DFT (r2SCAN) predicts that a dilute Ga solute in cubic Cr (chromium) in Pm-3n has a volume change per Ga atom substituting for Cr of 1.6 Å³.